DFT results

Q: What does r²SCAN+D3(BJ) give for AuCuSn₂ in P3m1, no. 156 (remark: doubtful: it includes the strain energy of another functional's geometry)?
A: The formation enthalpy is -0.08 eV/atom.

Task: estimate the PET-MAD-S 1.6 (machine-learned potential) result for a (100) slab of Pb₅S₃Se₂ in Imm2, no. 44 (6.4 Å thick).
Answer: surface energy γ 0.52 J/m2

Task: estimate the LDA result for the neutral Co vacancy in CoNiSi₄ in P4/mmm, no. 123 (-1% biaxial (001) strain, 24-atom supercell, elemental reference states) (remark: doubtful: it includes the strain energy of another functional's geometry).
Answer: E_f 3.16 eV

Q: What does SevenNet-l3i5 (machine-learned potential) give for the neutral S vacancy (site 3 of 4) in TaW₂MoS₈ in P-6m2, no. 187 (36-site supercell, all Δμ = 0 relative to the elemental phases) (remark: doubtful: it includes the strain energy of another functional's geometry)?
A: The E_f is 2.64 eV.

Q: What does PBE give for a (010) slab of NbWMo₂ in Cmm2, no. 35 (9.1 Å thick)?
A: The average DOS within approximately ±0.2 eV of the Fermi level is 0.811 states/eV per atom.

Task: estimate the PBE0@PBE result for Al₄In₂Ga₂Te₃Se₅ in Pm, no. 6.
Answer: calculated band gap 2.18 eV

Task: estimate the PBEsol result for TiCuAl₃ in P3m1, no. 156.
Answer: average DOS within approximately ±0.2 eV of the Fermi level 0.607 states/eV per atom

Q: What does PET-OMat-S (machine-learned potential) give for a neutral Cd vacancy in Mg2CdZnTe4 in P3m1 (32-atom cell, from the pure elements)?
A: The E_f is 2.29 eV.

Q: What does PBEsol give for In substituting for Sn in Fe3Sn in Fm-3m (1 in 8)?
A: The a-axis lattice constant is 5.919 Å, the average distance from the dopant site to its 8 nearest neighbors is 2.574 Å and the change in average atomic volume is 0.212 %.

Q: What does r2SCAN give for a (110) slab of La₂Co₃ in Cmce, no. 64 (4.3 Å thick)?
A: The work function Φ is 2.20 eV.

Q: What does PBEsol give for a substitutional Ga impurity at the Ge site in ZnGeCSe in I2₁2₁2₁, no. 24 (12.5% Ga-doped, at a (100) biaxial strain of +3% (ordered structure's axes)) (remark: doubtful)?
A: The average distance from the dopant site to its 2 nearest neighbors is 1.992 Å.

Q: What does RPBE give for a (100) thin film of TiO₂ (approx. thickness 9 Å, Se instead of the outermost O) (remark: doubtful)?
A: The work function Φ is 5.27 eV.

Q: What does PET-OMat-S (machine-learned potential) give for the neutral P vacancy in Co₂P in I4/mmm, no. 139 (biaxially strained by +1.5% in the (001) plane, supercell of 24 atoms, cobalt-rich)?
A: The E_f is 3.88 eV.

Task: estimate the PBEsol result for a (111) film of W (about 7 Å thick, with Ag for the outermost W).
Answer: nearest-neighbor distance averaged over all atoms 2.615 Å, thickness excluding van der Waals radii 6.469 Å and separation between a replacement atom and the closest atom in the rest of the thin film 2.769 Å

Q: What does vdW-DF-C09 give for a (11-20) slab of AuCrO₂ in R-3m, no. 166 (7.6 Å thick)?
A: The E_vac − E_CBM is 4.40 eV.

Task: estimate the rev-vdW-DF2 result for the neutral O vacancy (4-fold site) in boehmite (HAlO₂) in Cmc2₁, no. 36 (supercell of 32 atoms).
Answer: avg. 1NN radial relaxation around the defect (+ outward, − inward) -0.030 Å and maximum atomic displacement in the host lattice 0.051 Å